compound & case & method & remark & result \\
\hline
one N atom replacing one O atom in amorphous In-Zn oxide (In:Zn atomic ratio 1:3) & O site originally coordinated by three Zn at 1.95, 1.98 and 2.01 Å and one In at 2.22 Å & HSE & a learned potential made the glass; not checked against measurements, and a related check on crystals missed; a single hole may be bound too weakly; one site in one model & effective Hubbard correlation energy U of the defect -0.18 eV \\
V_Si near the 4H-SiC/SiO2 interface, SiO2 on both polar faces & 5.8 Å into 4H-SiC from interface 1 (Si face, (0001), 4H-SiC/SiO2), site bonded to 4 C & TASK & one site in one model; the defect moves or rebonds away from this site; the same calculation in HSE06 missed its lab check & Hubbard U of the defect level, U_eff, with q = +1 as the middle charge state 0.68 eV; Hubbard U of the defect level, U_eff, with q = 0 as the middle charge state -0.34 eV; Hubbard U of the defect level, U_eff, with q = -1 as the middle charge state 0.54 eV \\
interstitial oxygen in amorphous indium gallium zinc oxide (In:Ga:Zn = 1:1:2) & site geometry at q = 0: peroxide, O(1)–Ga 1.97, 2.05 Å, O(2)–Ga 1.92 Å, O(2)–Zn 1.95 Å & r²SCAN & a learned potential made the glass; not checked against measurements, and a related check on crystals missed; a single hole may be bound too weakly; one site in one model; includes a lasting rearrangement of the glass & effective Hubbard correlation energy U of the defect -0.41 eV \\
interstitial O2 in a-InGaZnO with In:Ga:Zn = 1:3:2 & mean of void-adjacent sites & DD-PBE0 & a learned potential made the glass; not checked against measurements, and a related check on crystals missed & effective Hubbard correlation energy U of the defect 0.14 eV \\
O dangling bond (backed by one Hf) near the interface of amorphous HfO2 on monolayer WSe2 & 1.3 Å into the a-HfO2 from interface 1 & r²SCAN+rVV10 & one site in one model; the same calculation in HSE06 missed its lab check & Hubbard U of the defect level, U_eff, with q = 0 as the middle charge state -0.50 eV \\
extra H atom at an interstitial site near the amorphous Al2O3/amorphous SiO2 interface & 4.9 Å inside a-Al2O3 from interface 2, coordinated by 1 O (q = +1) or 2 Al (q = -1) & r²SCAN & one site in one model; includes a wider rearrangement of the stack; the H stays a proton, with its electrons on the stack's own atoms; not converged with the cell's size; the same calculation in HSE06 missed its lab check & Hubbard U of the defect level, U_eff, with q = 0 as the middle charge state -3.19 eV \\
interstitial H near the interface of amorphous Al2O3 on amorphous InGaZnO4 & 0.5 Å into the amorphous InGaZnO4 from interface 1, bonded to 1 O at charge +1, bonded to 1 Ga + 1 Zn at charge -1 & r²SCAN & one site in one model; the same calculation in HSE06 missed its lab check & Hubbard U of the defect level, U_eff, with q = 0 as the middle charge state -4.10 eV \\
O at an interstitial site in amorphous Ga-Zn oxide (Ga:Zn = 2:1 at. ratio) & at a site where it rests at charge 0 as a peroxide ion, with O bonded to Ga at 1.89 Å, Ga at 2.00 Å, Zn at 2.45 Å, and O bonded to Zn at 1.97 Å, Ga at 2.07 Å & HISS & a learned potential made the glass; not checked against measurements, and a related check on crystals missed; a single hole may be bound too weakly; one site in one model & effective Hubbard correlation energy U of the defect -1.29 eV \\
one N atom replacing one O atom in amorphous In-Ga oxide (In:Ga atomic ratio 1:2) & in place of an O atom that was bonded to four Ga atoms at 1.88, 1.94, 2.03 and 2.07 Å & HISS & a learned potential made the glass; not checked against measurements, and a related check on crystals missed; a single hole may be bound too weakly; one site in one model & effective Hubbard correlation energy U of the defect -0.30 eV \\
missing O atom near the interface of a HfO2 film on Si(001) & 1.0 Å into the amorphous HfO2 from interface 2, the lower (001) face of Si against HfO2, at a site bonded to 1 Hf + 1 Si & r²SCAN & one site in one model; a lower structure may be missing; the same calculation in HSE06 missed its lab check & Hubbard U of the defect level, U_eff, with q = +1 as the middle charge state 0.15 eV \\
O interstitial in amorphous In2O3 & site that at defect charge 0 hosts a peroxo group, with three O–In bonds of 2.22, 2.28 and 2.34 Å from one O and two of 2.15 and 2.51 Å from the other & HSE06 (relaxed in HSE06) & a learned potential made the glass; not checked against measurements, and a related check on crystals missed; one site in one model & effective Hubbard correlation energy U of the defect -0.50 eV \\
N on O's site in amorphous In-Ga-Zn oxide (In:Ga:Zn = 1:2:1) & at an O site originally bonded to Ga at 1.88 Å, Ga at 1.93 Å, Ga at 1.98 Å & HSE06 (relaxed in HSE06) & a learned potential made the glass; not checked against measurements, and a related check on crystals missed; one site in one model; includes a lasting rearrangement of the glass & effective Hubbard correlation energy U of the defect -0.60 eV \\